Simulation summary

vacant O site near the boundary between Al2O3 and Al0.25Ga0.75N(0001), Al0.25Ga0.75N(000-1)/a-Al2O3, N face, interface 2, 2.9 Å into a-Al2O3, site coordinated by 3 Al by r2SCAN (remark: one site in one model; includes a wider rearrangement of the stack; a lower structure may be missing; the same calculation in HSE06 missed its lab check) -> ε(+2/0) − E_VBM, Al0.25Ga0.75N 1.35 eV